Calculated properties

[rev-vdW-DF2] RuCl2(CO)3 adsorbate on Ru(0001) (remark: some starts fell apart, so it may be short-lived): ΔZPE of adsorption = -0.06 eV, total net Bader charge summed over the adsorbate atoms = -1.12 e, ΔΦ upon adsorption (1 adsorbate per 1.02 nm²) = 0.42 eV, highest harmonic vibrational frequency of the adsorbate = 2015 1/cm
[rev-vdW-DF2] CH3NH2 adsorbed on Mo(110): ΔZPE of adsorption = 0.07 eV, total net Bader charge summed over the adsorbate atoms = 0.04 e, ΔΦ upon adsorption (1 adsorbate per 1.12 nm²) = -0.79 eV, highest harmonic vibrational frequency of the adsorbate = 3384 1/cm
[rev-vdW-DF2] AlClI2 on Al-terminated Al3Ti(110) (remark: some starts fell apart, so it may be short-lived): ΔZPE of adsorption = 0 eV, total net Bader charge summed over the adsorbate atoms = -1.22 e, ΔΦ upon adsorption (1 adsorbate per 1.4 nm²) = 0.36 eV, highest harmonic vibrational frequency of the adsorbate = 296 1/cm
[rev-vdW-DF2] SiBr3N(CH3)2/MoSi2(10-11) (hexagonal phase, Si termination): ΔZPE of adsorption = 0.02 eV, total net Bader charge summed over the adsorbate atoms = -0.02 e, ΔΦ upon adsorption (1 adsorbate per 1.07 nm²) = -0.17 eV, highest harmonic vibrational frequency of the adsorbate = 3028 1/cm
[rev-vdW-DF2] atomic Cl adsorbed on Ni-terminated δ-Ni2Si(100) (axes b < a < c): ΔZPE of adsorption = 0.03 eV, total net Bader charge summed over the adsorbate atoms = -0.48 e, ΔΦ upon adsorption (1 adsorbate per 1.05 nm²) = 0.28 eV, highest harmonic vibrational frequency of the adsorbate = 220 1/cm
[rev-vdW-DF2] AlCpI2 adsorbed on Al/Ni-terminated NiAl(110) (remark: some starts fell apart, so it may be short-lived): ΔZPE of adsorption = -0.03 eV, total net Bader charge summed over the adsorbate atoms = 0.00 e, ΔΦ upon adsorption (1 adsorbate per 0.94 nm²) = -0.25 eV, highest harmonic vibrational frequency of the adsorbate = 3129 1/cm
[rev-vdW-DF2] AlCpCl2 adsorbed on Al/Rh-terminated RhAl(110): ΔZPE of adsorption = -0.03 eV, total net Bader charge summed over the adsorbate atoms = -0.30 e, ΔΦ upon adsorption (1 adsorbate per 1.01 nm²) = -0.06 eV, highest harmonic vibrational frequency of the adsorbate = 3094 1/cm
[rev-vdW-DF2] CH4 adsorbed on Al/Ir-terminated IrAl(110): ΔZPE of adsorption = 0.02 eV, total net Bader charge summed over the adsorbate atoms = -0.02 e, ΔΦ upon adsorption (1 adsorbate per 1.02 nm²) = -0.06 eV, highest harmonic vibrational frequency of the adsorbate = 3055 1/cm
[rev-vdW-DF2] NO adsorbed on the silicon-terminated (021) face of the C49 polymorph of TiSi2 (a axis shortest, b axis longest) (remark: the surface itself rearranges): ΔZPE of adsorption = 0.05 eV, total net Bader charge summed over the adsorbate atoms = -2.10 e, ΔΦ upon adsorption (1 adsorbate per 1.36 nm²) = -0.09 eV, highest harmonic vibrational frequency of the adsorbate = 648 1/cm
[rev-vdW-DF2] CH3CHO adsorbate on Ir(111): ΔZPE of adsorption = 0.06 eV, total net Bader charge summed over the adsorbate atoms = -0.42 e, ΔΦ upon adsorption (1 adsorbate per 1.03 nm²) = -0.46 eV, highest harmonic vibrational frequency of the adsorbate = 3018 1/cm
[rev-vdW-DF2] SiBr3I adsorbed on Si-terminated ZrSi2(021) (axes c < a < b): ΔZPE of adsorption = 0 eV, total net Bader charge summed over the adsorbate atoms = -0.22 e, ΔΦ upon adsorption (1 adsorbate per 0.92 nm²) = -0.01 eV, highest harmonic vibrational frequency of the adsorbate = 440 1/cm
[rev-vdW-DF2] H2O2 adsorbed on Ni(111): ΔZPE of adsorption = 0.01 eV, total net Bader charge summed over the adsorbate atoms = -0.06 e, ΔΦ upon adsorption (1 adsorbate per 0.85 nm²) = 0.00 eV, highest harmonic vibrational frequency of the adsorbate = 3493 1/cm
[rev-vdW-DF2] NH3 adsorbed on Al-terminated γ-TiAl(110): ΔZPE of adsorption = 0.1 eV, total net Bader charge summed over the adsorbate atoms = -0.06 e, ΔΦ upon adsorption (1 adsorbate per 1.37 nm²) = -0.71 eV, highest harmonic vibrational frequency of the adsorbate = 3420 1/cm
[rev-vdW-DF2] C2H2 adsorbed on Si-terminated MnP-type RhSi(011) (axes b < a < c): ΔZPE of adsorption = 0.11 eV, total net Bader charge summed over the adsorbate atoms = -1.37 e, ΔΦ upon adsorption (1 adsorbate per 1.58 nm²) = -0.06 eV, highest harmonic vibrational frequency of the adsorbate = 3020 1/cm
[rev-vdW-DF2] CH3OH(ads) on IrSi(011) (b < a < c setting) with outermost Si layer: ΔZPE of adsorption = 0.05 eV, total net Bader charge summed over the adsorbate atoms = -0.06 e, ΔΦ upon adsorption (1 adsorbate per 1.57 nm²) = -0.60 eV, highest harmonic vibrational frequency of the adsorbate = 3285 1/cm
[rev-vdW-DF2] AlI adsorbate on Cu(111): ΔZPE of adsorption = 0.03 eV, total net Bader charge summed over the adsorbate atoms = 0.79 e, ΔΦ upon adsorption (1 adsorbate per 0.9 nm²) = 0.03 eV, highest harmonic vibrational frequency of the adsorbate = 431 1/cm
[rev-vdW-DF2] SiCl2I2 on Si-terminated NbSi2(10-12): ΔZPE of adsorption = 0.01 eV, total net Bader charge summed over the adsorbate atoms = -0.01 e, ΔΦ upon adsorption (1 adsorbate per 1.53 nm²) = -0.44 eV, highest harmonic vibrational frequency of the adsorbate = 565 1/cm
[rev-vdW-DF2] CH3CCC(CH3)O on CsCl-structured RuSi(110), mixed Ru/Si termination: ΔZPE of adsorption = 0.06 eV, total net Bader charge summed over the adsorbate atoms = -1.49 e, ΔΦ upon adsorption (1 adsorbate per 0.97 nm²) = -0.89 eV, highest harmonic vibrational frequency of the adsorbate = 3052 1/cm
[rev-vdW-DF2] surface-bound Cl atom on Si-terminated NiSi2(111): ΔZPE of adsorption = 0.03 eV, total net Bader charge summed over the adsorbate atoms = -0.72 e, ΔΦ upon adsorption (1 adsorbate per 1.15 nm²) = 0.21 eV, highest harmonic vibrational frequency of the adsorbate = 313 1/cm
[rev-vdW-DF2] N(CH3)3 adsorbed on Al-terminated RuAl(100): ΔZPE of adsorption = 0.06 eV, total net Bader charge summed over the adsorbate atoms = -0.15 e, ΔΦ upon adsorption (1 adsorbate per 1.07 nm²) = -0.85 eV, highest harmonic vibrational frequency of the adsorbate = 3020 1/cm
[rev-vdW-DF2] surface-bound Br atom on Al-terminated Al3Ta(110): ΔZPE of adsorption = 0.02 eV, total net Bader charge summed over the adsorbate atoms = -0.81 e, ΔΦ upon adsorption (1 adsorbate per 1.4 nm²) = 0.28 eV, highest harmonic vibrational frequency of the adsorbate = 139 1/cm
[rev-vdW-DF2] CH3C(CH2)NCCH2 on Si-terminated CoSi2(111): ΔZPE of adsorption = 0.07 eV, total net Bader charge summed over the adsorbate atoms = -1.16 e, ΔΦ upon adsorption (1 adsorbate per 1.12 nm²) = -0.80 eV, highest harmonic vibrational frequency of the adsorbate = 3162 1/cm
[rev-vdW-DF2] AlCpI2 adsorbed on Al-terminated θ-CuAl2(001) (remark: an adsorbate has partly split): ΔZPE of adsorption = -0.02 eV, total net Bader charge summed over the adsorbate atoms = -1.22 e, ΔΦ upon adsorption (1 adsorbate per 1.46 nm²) = 0.07 eV, highest harmonic vibrational frequency of the adsorbate = 3155 1/cm
[rev-vdW-DF2] N2 adsorbate on Rh(211): ΔZPE of adsorption = 0.05 eV, total net Bader charge summed over the adsorbate atoms = -0.20 e, ΔΦ upon adsorption (1 adsorbate per 1.07 nm²) = 0.13 eV, highest harmonic vibrational frequency of the adsorbate = 2144 1/cm
[rev-vdW-DF2] Ni(CO)4* on NiSi(010) (Ni/Si termination, cell with b < a < c): ΔZPE of adsorption = -0.03 eV, total net Bader charge summed over the adsorbate atoms = -2.24 e, ΔΦ upon adsorption (1 adsorbate per 1.16 nm²) = 0.24 eV, highest harmonic vibrational frequency of the adsorbate = 2065 1/cm
[rev-vdW-DF2] adsorbed CO2 on Sc–Si-terminated ScSi(010) (lattice constants ordered c < a < b) (remark: the program warned about an electronic state): ΔZPE of adsorption = -0.03 eV, total net Bader charge summed over the adsorbate atoms = -2.30 e, ΔΦ upon adsorption (1 adsorbate per 1.16 nm²) = 0.43 eV, highest harmonic vibrational frequency of the adsorbate = 1110 1/cm
[rev-vdW-DF2] SiHBr3 on Si-terminated Mo3Si(110) (remark: some starts fell apart, so it may be short-lived): ΔZPE of adsorption = 0.01 eV, total net Bader charge summed over the adsorbate atoms = -0.01 e, ΔΦ upon adsorption (1 adsorbate per 1.35 nm²) = -0.47 eV, highest harmonic vibrational frequency of the adsorbate = 2197 1/cm